compound; space group; functional; result
intermetallic FeIr2; No. 139; r2SCAN meta-GGA; "bare plasma frequency ω_pl 4.88 eV; rms Fermi velocity ⟨v_F²⟩^(1/2) 3.82 ×10⁵ m/s; bulk resistivity × electron mean free path 8.79 ×10⁻¹⁶ Ω m²; minimum plasma frequency 4.08 eV; maximum Drude plasma frequency 5.23 eV; ρλ product along the best axis 7.92 ×10⁻¹⁶ Ω m²"
CsNa2Cd2Cl7; I4/mmm; r2SCAN+rVV10; "electron effective mass m_n* (density of states) 0.58 mₑ; conduction-band effective DOS at room temperature 1.1e+19 per cm³; splitting between the lowest and second-lowest conduction bands 1.26 eV; effective mass of holes 1.9 mₑ; m_dh* 6.1 mₑ; effective DOS N_v (T = 300 K) 3.8e+20 per cm³"